Simulation summary

Sr₃Ag₂Te₂ [R3̄m, No. 166] by DFT (r2SCAN) → charge-current spin polarization P_j (majority spin positive) 0.0 %, minimum plasma energy ħω_p over all directions 0.08 eV, largest plasma energy ħω_p along any direction 2.65 eV, resistivity–mean free path product 80.4 10⁻¹⁶ Ω m², best-axis ρλ product 53.7 10⁻¹⁶ Ω m², Fermi velocity 6.20 10⁵ m/s